compound; case; functional; remark; result
amorphous In-Zn oxide (In:Zn = 1:1); "In atom (with a share of the trapped electrons; neighbours O at 2.18, 2.23, 2.25 and 2.60 Å; nearest metal In at 3.07 Å; 1.58 Å from the defect) at an O vacancy with one H 2.2 Å away (charge -1; as H on metal; the missing O was bonded to 2 In and 1 Zn; the metals nearest to the vacant site are In at 1.6 Å, In at 1.8 Å, Zn at 2.3 Å, In at 3.2 Å and In at 3.3 Å)"; LAK ΔSCF on r²SCAN geometries; "not checked against measurements; a learned potential made the glass; the structure isn't a minimum in HSE06; it may ionize in a larger cell; metals trap two of the electrons, and in HSE06 such forms are almost never as stable as charge +1; without the cell's charged background, about 0.2 eV higher per unit of positive charge"; In 3d core-level shift (CLS) from the mean In binding energy in the pristine film -0.25 eV
amorphous indium gallium zinc oxide with an atomic ratio of In:Ga:Zn = 1:4:1; "In atom (neighbours O at 2.07, 2.09, 2.15, 2.25, 2.30, 2.35 and 2.50 Å; nearest metal Ga at 3.00 Å), quenched, defect-free, sample ID 5"; LAK ΔSCF on r²SCAN geometries; "not checked against measurements; a learned potential made the glass"; In 3d core-level shift (CLS) from the mean In binding energy in the pristine film -0.50 eV
amorphous In-Ga-Zn oxide (In:Ga:Zn = 3:1:2); "nearest metal to an H on metal at an O vacancy holding one H (charge -1; with two electrons trapped on metals)"; LAK ΔSCF on r²SCAN geometries; "not checked against measurements; a learned potential made the glass; without the cell's charged background, about 0.2 eV higher per unit of positive charge; most sites may ionize in a larger cell; some sites aren't minima in HSE06; some sites include a lasting rearrangement of the glass; most sites are probably less stable than at charge +1"; "average In 3d chemical shift at 7 indium sites from the mean indium binding energy in the defect-free film -0.04 eV; min. ΔBE(In 3d) (7 In sites, vs. mean In BE of the defect-free film) -0.23 eV; shift in In 3d core-electron binding energy (ΔCEBE) from the In average of the film without defects, maximum of 7 indium sites 0.19 eV; average In 3d BE shift for the 4 sites with 4 O and 1 H nearest neighbors (vs. the In mean in the defect-free film) -0.05 eV; average In 3d BE shift for the 3 sites with 5 O and 1 H nearest neighbors (vs. the In mean in the defect-free film) -0.02 eV"
amorphous HfO2 on amorphous In2O3; "In atom (bonded to 5 O at 2.08 to 2.31 Å and 1 S at 2.69 Å; bonded to the added S; 1.1 Å into the amorphous HfO2 from the interface) at an O vacancy with added S (charge +2; 2.6 Å into the amorphous HfO2 from the interface) in a stack"; r²SCAN ΔSCF on HSE06 geometries; "atoms' shifts narrowly missed their lab check; one small model of the interface; includes a wider rearrangement of the stack"; E_B(In 3d, with defect) − E_B(In 3d, same atom without defect) 0.20 eV
amorphous In-Zn-O with In:Zn = 5:1; "In atom (neighbours O at 2.08, 2.09, 2.12, 2.17 and 2.19 Å; nearest metal Zn at 3.26 Å; 2.47 Å from the defect) at an O vacancy (charge +2; the missing O was bonded to 3 In; nearest metals In at 2.5 Å, In at 2.6 Å, In at 2.6 Å, In at 3.4 Å and In at 3.4 Å)"; r²SCAN ΔSCF; "not checked against measurements; a learned potential made the glass; without the cell's charged background, about 0.2 eV higher per unit of positive charge"; In 3d core-level shift (CLS) from the mean In binding energy in the pristine film 0.26 eV
amorphous HfO2 on amorphous InGaZn4O7; "In atom (bonded to 5 O at 2.07 to 2.25 Å; 3.3 Å from the defect's centre; 0.6 Å into the amorphous InGaZn4O7 from the interface) at an O vacancy (charge 0; 2.0 Å into the amorphous InGaZn4O7 from the interface) in a stack"; r²SCAN ΔSCF on HSE06 geometries; "atoms' shifts narrowly missed their lab check; one small model of the interface; includes a wider rearrangement of the stack; atoms move off their sites"; E_B(In 3d, with defect) − E_B(In 3d, same atom without defect) 0.32 eV
amorphous SiO2 on amorphous InGaZnO4; "In atom (bonded to 5 O at 2.09 to 2.17 Å and 1 F at 2.21 Å; bonded to the added F; 4.4 Å into the amorphous InGaZnO4 from the interface) at an O vacancy with added H and F (charge +2; 2.9 Å into the amorphous InGaZnO4 from the interface) in a stack"; HSE06 ΔSCF; "atoms' shifts narrowly missed their lab check; one small model of the interface; includes a wider rearrangement of the stack"; ΔBE(In 3d) vs. the interior mean of defect-free amorphous InGaZnO4 0.47 eV
amorphous indium gallium zinc oxide with an atomic ratio of In:Ga:Zn = 4:2:3; "In atom (with a share of the trapped electrons; neighbours O at 2.16, 2.19, 2.24 and 2.24 Å; nearest metal In at 3.16 Å; 1.96 Å from the defect) at an O vacancy holding one H (charge -1; as H on metal; the missing O was bonded to 3 In and 1 Zn; nearest metals In at 2.0 Å, In at 2.0 Å, Zn at 2.3 Å, In at 2.7 Å and Zn at 3.2 Å)"; LAK ΔSCF on r²SCAN geometries; "not checked against measurements; a learned potential made the glass; it may ionize in a larger cell; metals trap two of the electrons, and in HSE06 such forms are almost never as stable as charge +1; without the cell's charged background, about 0.2 eV higher per unit of positive charge"; In 3d core-level shift (CLS) from the mean In binding energy in the pristine film -0.87 eV
amorphous indium gallium zinc oxide with an atomic ratio of In:Ga:Zn = 5:1:3; "In atom (neighbours O at 2.01, 2.09, 2.13, 2.14 and 2.32 Å; nearest metal In at 3.13 Å; 2.61 Å from the defect) at interstitial H (charge +1; as a hydroxyl; nearest metals Zn at 2.6 Å, In at 2.6 Å, In at 2.7 Å, In at 2.7 Å and In at 2.8 Å)"; r²SCAN ΔSCF; "not checked against measurements; a learned potential made the glass; without the cell's charged background, about 0.2 eV higher per unit of positive charge"; In 3d core-level shift (CLS) from the mean In binding energy in the pristine film 0.20 eV
amorphous indium gallium zinc oxide with an atomic ratio of In:Ga:Zn = 10:1:1; "In atom (neighbours O at 2.11, 2.16, 2.18 and 2.22 Å; H at 1.76 Å; nearest metal In at 3.09 Å; 1.76 Å from the defect) at an O vacancy with one H 2.3 Å away (charge -1; as H on metal; the missing O was bonded to 3 In; the metals nearest to the vacant site are In at 1.5 Å, In at 1.9 Å, In at 2.3 Å, In at 3.1 Å and In at 3.5 Å)"; r²SCAN ΔSCF; "not checked against measurements; a learned potential made the glass; it may ionize in a larger cell; metals trap two of the electrons, and in HSE06 such forms are almost never as stable as charge +1; without the cell's charged background, about 0.2 eV higher per unit of positive charge"; In 3d core-level shift (CLS) from the mean In binding energy in the pristine film -0.17 eV